Simulation summary

r2SCAN+rVV10 gives a neutral S atom on Si's site in clean 2×1 Si(001) with all top-layer sites occupied by germanium (2.36 nm² cell) (remark: includes a rearrangement of the surface) a mean length of the S atom's bonds to the host (in the fourth atomic layer (under a dimer row)) of 2.30 Å.
r²SCAN predicts that antipolar orthorhombic Pbca Hf0.25Zr0.75O2 with an aluminum cation fraction of 6.25% and a compensating oxygen-vacancy concentration of 1.56% of O sites (stress-free, one quasi-random Zr23Hf7Al2O63 cell) (remark: not checked against measurements) has a shortest edge of the pseudocubic cell of 5.023 Å, a middle edge of the pseudocubic cell of 5.083 Å and a longest edge of the pseudocubic cell of 5.229 Å.
r2SCAN molecular dynamics gives one impact of a neutral 25 eV Ar atom on adsorbate-free amorphous Al2O3 (incident along the normal, aimed at a point 0.1 Å from the highest atom, which is O, on a line that passes 0.10 Å from O at the top and 1.49 Å from Al 0.5 Å below the top, slab at 0 K) (remark: the total energy wasn't well conserved; one trajectory, not a mean; a learned potential made the glass) a greatest recoil energy of any of the slab's Al atoms of 3.28 eV and a greatest recoil energy of any of the slab's O atoms of 13.08 eV.
HSE06 ΔSCF on r2SCAN geometries predicts that In on Hf's site next to interstitial Cu in monoclinic HfO2 (space group P21/c) (charge 0, atom: In with 7 O at 2.13 to 2.47 Å and 1 Cu at 2.46 Å, part of the defect) (remark: such values missed their lab check, which had only other elements) has a core-level In 3d binding-energy shift (relative to In on Hf's site at charge -1) of 0.33 eV.